DFT results

With r2SCAN meta-GGA, we obtain for interstitial Ge in NbSi2 (P6222) (remark: not checked against measurements; it pushes an atom of Si off its site) a Ge defect formation energy (reference: elemental bulk Ge) of 3.65 eV.
With HSE06 on r2SCAN geometries, we obtain for an O atom (bonded to 2 In and 2 Ga at 1.91 to 2.42 Å) in non-crystalline In-Ga oxide of metal composition In:Ga = 2:1 (pristine, quenched model 4) (remark: such values missed their lab check; a learned potential made the glass) a nuclear quadrupole coupling constant C_Q of ¹⁷O of 3.18 MHz.
With rev-vdW-DF2, we obtain for the band of the bend of OH bonded to Si (the highest in wavenumber of 3 such; one mode per cell) at the reacting site before the step Zr-O-H* + HfCl4 → Zr-O-HfCl3* + HCl (earlier: ZrCl4 binds at O-H and loses Cl as HCl, then H2O replaces the grafted group's Cl with OH, releasing HCl (three times)) on α-cristobalite SiO2(101) surface with 4.9 single silanol groups per nm² (cell area 1.6 nm²) (remark: such values missed their lab check in r2SCAN+rVV10) a harmonic frequency of 1074 cm^-1.
With DD-PBE0 on HSE06 geometries, we obtain for the N_O-V_Y associate in bixbyite Y2O3 (charge +1, spin 1/2, on the Y site with 6 O at a mean 2.28 Å, about C1 symmetry, nucleus: Y with 6 O at 2.22 to 2.44 Å and 1 N at 2.94 Å, 2.94 Å from the atom with the most spin) (remark: the isotropic part lacks core polarization) an A_iso(⁸⁹Y) of 1.65 MHz and an anisotropic ⁸⁹Y hyperfine parameter b (A∥ = a + 2b) of -0.33 MHz.
Calculations on the reaction O(g) → O(surface) on Ge(111) whose top Ge atoms each carry one Cl, after 1.6 O per nm² have adsorbed (1.25 nm² surface cell) with r2SCAN+rVV10 (remark: this method missed its lab check on metals; a rebuilt layer, which a real surface needn't reach) yield a mean reaction energy between zero coverage and this coverage of -4.72 eV.
With HISS, we obtain for interstitial H near the interface of pseudomorphic In0.5Ga0.5As on InP(001) (1.1 Å into the InP from interface 1, bonded to 1 P at charge +1, bonded to 2 In at charge -1) (remark: one site in one model; a metastable level in HSE06; the same calculation in HSE06 missed its lab check) a thermodynamic charge transition level ε(0/-1) referenced to the In0.5Ga0.5As valence band maximum of 0.68 eV.
With ωB97M-V/SMD//B3LYP-D4, we obtain for acid attack by aqueous H3O⁺ on the silicon nitride model cluster Si(NH2)2(OH)-NHSiH3 with hydrolysis of its Si–N bond (associative pathway, 6 additional explicit waters, etchant concentration 1 mol/L) (remark: this method missed its lab check; the change with temperature is unreliable; probably overstates the barrier, as another protonated group would leave first; ωB97M-V's Si-N barriers are far below those from measured etch rates) a Δ‡G at 80 °C (greatest increase from the reactants or any preceding local minimum) of 71.0 kJ mol⁻¹, a lg(k/s⁻¹) per bond from Eyring theory at 80 °C and c(etchant) = 1 mol/L of 2.4, a Δ‡G at 160 °C (greatest increase from the reactants or any preceding local minimum) of 73.0 kJ mol⁻¹ and a lg(k/s⁻¹) per bond from Eyring theory at 160 °C and c(etchant) = 1 mol/L of 4.2.
Calculations on an O atom (bonded to 2 Ga and 1 Zn at 1.83 to 1.95 Å) in non-crystalline Ga-Zn oxide of metal composition Ga:Zn = 1:5 (pristine, quenched model 3) with HSE06 on r2SCAN geometries (remark: such values missed their lab check; a learned potential made the glass) yield a nuclear quadrupole coupling constant C_Q of ¹⁷O of 4.43 MHz.
With r2SCAN+rVV10, we obtain for the reaction Y(acac)3* → Y(acac)3(g) at the added Y atom (originally bonded to 6 F) on YF3(010) with one added YF3 unit (1.66 nm² cell) (remark: not checked against measurements) a desorption energy of the etching product of 2.40 eV.
With LAK ΔSCF on r2SCAN geometries, we obtain for an added O atom (bonded to 3 Zr at 2.08 to 2.10 Å; 4.3 Å into the monoclinic ZrO2(010) from the electrode's outer plane) at interstitial O (4.3 Å into the monoclinic ZrO2(010) from the electrode's outer plane) in a stack of monoclinic ZrO2(010) between TiN(001) electrodes with 5.5 more O per nm² (remark: atoms' shifts narrowly missed their lab check; one small model of the interface; includes a wider rearrangement of the stack; the shift's zero is unsure by a few tenths of an eV) a ΔBE(O 1s) vs. the defect-free m-ZrO2(010) mean at 3–5.5 Å from the metal of -0.02 eV.
Calculations on the gas-phase reaction Sc(OAc)3 → Sc(OAc)2 + OAc with a collision-limit estimate on PBE0-D3(BJ) (remark: not checked against measurements) yield an upper limit of log10 k∞ (k∞ in s⁻¹) at 200 °C of -39.0, an upper limit of log10 k∞ (k∞ in s⁻¹) at 300 °C of -28.8 and an upper limit of log10 k∞ (k∞ in s⁻¹) at 400 °C of -21.5.
Calculations on the etch step (*Si)2(*SiI)SiI + H2O(g) + H2O(g) → (*Si)2(*SiI)Si(OH) + HI(g) + H2O(g) (H2O replacing I, with a second H2O as the proton's relay) on Si(100)-2×1 with the dangling bond of every dimer atom saturated by one I (1.18 nm² surface cell) with r2SCAN+rVV10 (remark: includes the strain of a crowded layer; its k-points omit Γ, so the gap may be too wide) yield a lowest unoccupied orbital energy ε_LUMO of the slab relative to E_vac (post-step, any volatile product removed) of -4.10 eV.